DFT results

We ran r²SCAN+rVV10 on the etch step (*O)3Si(CH3) + HF(g) → (*O)3SiF + CH4(g) (HF replacing CH3) on α-cristobalite SiO2(101) with 4.9 Si-CH3 per nm² (cell area 1.63 nm²) and found that its Bader charge of the reacting Si atom at the transition state is 3.31 e, its Bader charge of the reacting C atom at the transition state is -0.67 e, its Bader charge of the reacting F atom at the transition state is -0.79 e and its Bader charge of the reacting H atom at the transition state is 0.47 e.
We ran r²SCAN+rVV10 on the reaction N-Si(SiCl3)Cl2* + H → N-Si(SiCl3)Cl* + HCl (ligand's removal by a hydrogen atom; following N-H* + Si2Cl6 → N-Si(SiCl3)Cl2* + HCl; the grafted Si is bonded to one NH of the surface; SiCl3 = trichlorosilyl) on NH2/NH-terminated β-Si3N4(0001) (6.0 NH2 nm⁻², 6.0 NH nm⁻²) (surface supercell of 1.50 nm²) and found that its Bader charge of the reacting Si atom at the transition state is 2.14 e, its Bader charge of the reacting Cl atom at the transition state is -0.50 e and its Bader charge of the reacting H atom at the transition state is 0.09 e.